DFT results

1. tetraboron carbide (B4C) (Cm, #8): B3LYP theoretical direct gap Eg^dir 4.78 eV [measured: B4C (icosahedral, R-3m): band gap 2.0 eV]
2. omeiite (OsAs2) (Pnnm, #58), on the r2SCAN structure: HSE06 with spin-orbit coupling theoretical direct gap Eg^dir 1.51 eV